Calculated properties

- quartz (SiO2) (space group P3221), H interstitial (H_i), charge 0, spin 1/2, about C2 symmetry, nucleus: O with 2 Si at 1.61 Å, 2.31 Å from the atom with the most spin, mean of 2 alike: hybrid DFT (HSE06) (remark: this charge is never the stable one) isotropic hyperfine parameter a for ¹⁷O -30.9 MHz, axial component of the ¹⁷O hyperfine tensor, (A∥ − A_iso)/2 -4.44 MHz, ¹⁷O CQ -5.54 MHz, EFG asymmetry parameter η 0.14, ∫(ρ↑ − ρ↓) dV over the atom's Voronoi cell 0.025 electrons, s-projected spin magnetization within the atom's PAW sphere 0.004 electrons